First-principles data

- cubic Y2O3 (space group Ia-3), N on O's site next to interstitial H, charge +1, spin 1/2, about C1 symmetry, nucleus: Y with 5 O at 2.19 to 2.34 Å, 1 N at 2.40 Å and 1 H at 2.66 Å, 2.4 Å from the atom with the most spin: r²SCAN on HSE06 geometries (remark: this charge is never the stable one) net spin on the atom (in its Voronoi cell) -0.002 electrons
- Pt(MeCp)Me3 adsorbed on fluorinated bixbyite In2O3(111), with 3.4 bridging F per nm², molecular adsorption, coverage 0.56 nm⁻²: r²SCAN+rVV10 net Bader charge on the adsorbate 0.11 e, vacuum level shift on adsorption -0.48 eV
- amorphous mixed oxide of indium, gallium and zinc in the atomic proportions 1:3:6, O atom (bonded to 1 In, 1 Ga and 1 Zn; 3.05 Å from the defect) at an O vacancy with one H 2.9 Å away (charge -1; as H on metal; the missing O was bonded to 1 Ga and 3 Zn; the metals nearest to the vacant site are Zn at 1.7 Å, Ga at 1.7 Å, Zn at 1.7 Å, Zn at 2.6 Å and Zn at 2.9 Å): r2SCAN (remark: such values missed their lab check; a learned potential made the glass; metals trap two of the electrons, and in HSE06 such forms are almost never as stable as charge +1) quadrupole coupling C_Q of ¹⁷O 5.76 MHz, field-gradient asymmetry η 0.63
- an extra Sn atom in amorphous La2O3, mean over cells' lowest sites: HSE06 on r²SCAN geometries (remark: not checked against measurements; a learned potential made the glass; this method may prefer other sites) transition level above valence band (+4/+2) 2.08 eV, transition level above valence band (+2/0) 3.67 eV
- clean Pt(111) single-crystal surface, ordered monolayer of the carboxylic acid C12H25NO2 (R-COOH → RCOO* + ½ H2, R = 11-aminoundecyl), grafting density 3.75 molecules/nm², 1 per simulation cell: BEEF-vdW on rev-vdW-DF2 geometries (remark: not checked against measurements) reaction energy per molecule (from the uncoated surface and the gas, negative if favourable) -0.77 eV, work function of the uncoated surface 5.92 eV
- the reaction CH3CH2CH2C* → CH3CH2CHC* + H* on Rh(100): r²SCAN+rVV10//rev-vdW-DF2 (remark: not checked against measurements) reaction energy (each species adsorbed separately) -0.06 eV
- Si30C10O55H30 supercell representing OSG (SiCOH) with 1 terminal methyl per 3 Si, reaction Si-O + H2S → Si-SH + H-O of one molecule with one Si-O bond, at one 1.63 Å bond picked for a low product, with the attacked Si bonded to 3 O and 1 C, and the leaving O to 2 Si at an angle of 151° to the bond, in the product: r²SCAN+rVV10 (remark: the glass is a bond-switching model) distance from the attacked Si to the leaving O 4.00 Å, distance from the attacked Si to the molecule's S 2.16 Å, distance from the molecule's S to the transferred H 2.34 Å, distance from the leaving O to the transferred H 0.97 Å
- sixfold-coordinated site on ScF3(100), reaction Sc(OCH3)2* + F* + CH3OH(g) → Sc(OCH3)3* + HF(g) at a top Sc atom (originally bonded to 6 F), 1.62 nm² slab cell: HSE06-D3(BJ)//r²SCAN+rVV10 (remark: not checked against measurements) reaction energy of the ligand's uptake 0.52 eV
- Si (space group Fd-3m), Mn on Si's site at the 90° Shockley partial, Burgers vector 1/6⟨112⟩, line along ⟨110⟩, glide plane (111), core structure: glide set, with the single-period reconstruction, one defect per 15.4 Å of line: r2SCAN distance from Mn to its nearest atom (in the bulk, charge 0) 2.41 Å, Löwdin charge of Mn (in the bulk, charge 0) 0.85 e, Hirshfeld moment of Mn (in the bulk, charge 0) 3.49 μB, relaxation volume (in the bulk, charge 0) 2.8 Å³
- c-BN, H–Be complex (H(i)–Be(B)), charge 0, Cs symmetry, local vibrational mode: the 2nd highest of 2, a bend or wag of H across its bond to N: RPBE at r²SCAN's lattice harmonic wavenumber 1791 cm-1
- tin-doped Hf0.5Zr0.5O2 in the polar Pca2_1 phase, Sn on 6.25% of cation sites, +2% biaxial strain relative to the polar phase's (111) plane, lowest-energy orientation for this phase, one Hf15Zr15Sn2O64 SQS cell: r2SCAN (remark: not checked against measurements) energy relative to the polar Pca21 film 0.0 meV per formula unit
- Sn on Ru's site in amorphous Ru80P20, mean over sites: PBEsol on r²SCAN geometries (remark: not checked against measurements; a learned potential made the glass; sites were chosen for an easy hop of the host's atom) binding energy to a neighbouring Ru vacancy (positive if they attract) 0.58 eV
- lead zirconium titanium oxide (Pb2ZrTiO6) (space group R3m, rhombohedral), Au substitutional on Zr (AuZr): r²SCAN with HSE06 band edges (remark: such peaks were too low in GaN) emission peak if radiative (electron capture at charge +1) 1.29 eV
- otherwise clean (110)-oriented In0.5Ga0.5As surface, reaction H* + H* → H2(g) (recombinative desorption) at two bonded surface atoms (Ga-H and As-H), in-plane supercell area 1.46 nm²: r²SCAN+rVV10 (remark: this method missed its lab check on barriers; a higher saddle may lie on the way; one random arrangement of the alloy) activation barrier 1.31 eV, reverse barrier (from the adsorbed products) 1.31 eV
- amorphous gallium zinc oxide with an atomic Ga:Zn ratio of 2:1, Zn atom (bonded to 4 O; 2.98 Å from the defect) at interstitial H (charge -1; as H on metal; nearest metals Ga at 1.6 Å, Zn at 1.8 Å, Zn at 3.0 Å, Ga at 3.4 Å and Ga at 3.4 Å): HSE06 on r²SCAN geometries (remark: such values missed their lab check; a learned potential made the glass; usually not the lowest form at this charge) quadrupole coupling C_Q of ⁶⁷Zn 19.6 MHz
- gaseous In(CH2SiMe3)Cl2, name: dichloro(trimethylsilylmethyl)indium: G0W0@ωB97X-D3(BJ)//ωB97X-D3(BJ) (remark: not checked against measurements) binding energy of occupied level 14 (counted from the highest, with levels of like energy grouped) 23.5 eV, binding energy of occupied level 15 (counted from the highest, with levels of like energy grouped) 23.5 eV, binding energy of occupied level 16 (counted from the highest, with levels of like energy grouped) 24.1 eV, binding energy of occupied level 17 (counted from the highest, with levels of like energy grouped) 25.4 eV, binding energy of occupied level 18 (counted from the highest, with levels of like energy grouped) 25.4 eV, binding energy of occupied level 19 (counted from the highest, with levels of like energy grouped) 25.6 eV
- rhenium cluster (n = 5) on a bare TaC(100) substrate, no chemical reaction with the support: r²SCAN+rVV10 (remark: this method missed its lab check) energy of the heaped or upright form less the flat-lying form -0.72 eV
- amorphous mixed oxide of indium, gallium and zinc in the atomic proportions 1:4:1, Ga atom (bonded to 4 O at 1.81 to 1.88 Å) (the higher in coupling of 2 such), defect-free, melt-quenched sample 4: r²SCAN with semicore states (remark: such values missed their lab check; a learned potential made the glass) quadrupole coupling C_Q of ⁷¹Ga 25.6 MHz
- (101)-oriented α-cristobalite SiO2 with a single-silanol surface concentration of 4.9 × 10¹⁴ cm⁻², Hf atom (in C2H7Cl2HfN2; bonded to 2 N and 2 Cl, and to 2 O of the surface) of the adsorbed product of the step O-HfCl3* + Me2NNH2 → O-HfCl2(NHNMe2)* + HCl (earlier: HfCl4 binds at O-H and loses Cl as HCl), surface concentration Γ = 0.61 nm⁻²: r²SCAN on r²SCAN+rVV10 geometries (remark: the product may have lower forms) Bader charge of Hf (ground state) 2.45 e, Bader charge of Hf (with the core hole, counting its charge) 2.51 e, adsorbate's gain of Bader electrons with the core hole (which overstates the charge transfer) 0.26
- Si3N4/Al0.25Ga0.75N structure with polar interfaces, N dangling bond (backed by two Si and one Al) with Se in place of the N (charge 0; 1.4 Å into the amorphous Si3N4 from the interface at the metal face (0001) of Al0.25Ga0.75N; nearest its centre are Se at 0.0 Å, Si at 2.3 Å and Si at 2.3 Å) in a stack: PBEsol on HSE06 geometries (remark: atoms' shifts narrowly missed their lab check; one small model of the interface) initial-state Si 2p binding-energy shift caused by the defect (mean over 2 atoms 2.3 Å from the defect's centre) -0.11 eV, initial-state Al 2p binding-energy shift caused by the defect (one atom 2.4 Å from the defect's centre) -0.24 eV, initial-state N 1s binding-energy shift caused by the defect (mean over 2 atoms 2.9 Å from the defect's centre) -0.14 eV, initial-state N 1s binding-energy shift caused by the defect (one atom 3.0 Å from the defect's centre) 0.07 eV, initial-state N 1s binding-energy shift caused by the defect (one atom 3.1 Å from the defect's centre, the lower in value of 2 sorts there) -0.06 eV, initial-state N 1s binding-energy shift caused by the defect (one atom 3.1 Å from the defect's centre, the higher in value of 2 sorts there) 0.09 eV
- wurtzite GaN, Ta substitutional on Ga (TaGa), charge +1, spin 1/2, about Cs symmetry, nucleus: Ta with 4 N at 1.98 to 2.05 Å, part of the defect and with the most spin: HSE06 (remark: transition-metal guests' couplings missed their lab check; much of the isotropic part may be the PAW potential's error; the PAW potential made test molecules' isotropic parts too large; the orbital term is left out, and may be large; the isotropic part lacks core polarization; in a test radical the isotropic part was over 25% off the all-electron value) isotropic ¹⁸¹Ta hyperfine coupling a -312 MHz
- uncovered (111) face of iridium, C atom (bonded to H and 2 C, and to Ir of the surface) of intact adsorbed (1,5-cyclooctadiene)(ethylcyclopentadienyl)iridium, surface concentration Γ = 0.63 nm⁻²: PBEsol ΔSCF on r²SCAN+rVV10 geometries (remark: not checked against measurements; partly dissociated, with a bond stretched by over 18%) core-level C 1s binding-energy shift (relative to C bonded to H, 2 C and Ir in gaseous Ir(EtCp)(cod), 1.44, 1.51 and 2.10 Å from its heavy neighbours, after adding the adsorbate-free surface's work function) -0.05 eV
- the reaction SiIOCH(CH3)2* → CH3CH(CH3)O* + SiI* on Si-terminated C49-TiSi2(021) (axes a < c < b): r²SCAN+rVV10//rev-vdW-DF2 (remark: the same calculation in rev-vdW-DF2 missed its lab check) activation barrier from the adsorbed reactant 0.45 eV
- Ge(001)-(2×1):H surface, apart from the reacting sites, reaction SiH3CH3(g) → SiH3* + CH3* (dissociative adsorption; SiH3 goes to the Sn atom and CH3 to the Ge atom) at neighbouring atoms of two dimers in one row (bare Ge and bare Sn), in-plane supercell area 2.56 nm²: transition-state theory on HSE06-D3(BJ)//r²SCAN+rVV10 (remark: r2SCAN+rVV10 missed its lab check on barriers) log10 of the rate of crossing the barrier in s⁻¹ (from the gas at 1 Torr, per free site, 300 °C) -5.5, log10 of the rate of crossing the barrier in s⁻¹ (from the gas at 1 Torr, per free site, 400 °C) -4.5, log10 of the rate of crossing the barrier in s⁻¹ (from the gas at 1 Torr, per free site, 500 °C) -3.8, log10 of the rate constant of crossing the barrier in s⁻¹ (from the adsorbed state, 300 °C) 0.0, log10 of the rate constant of crossing the barrier in s⁻¹ (from the adsorbed state, 400 °C) 1.7, log10 of the rate constant of crossing the barrier in s⁻¹ (from the adsorbed state, 500 °C) 3.0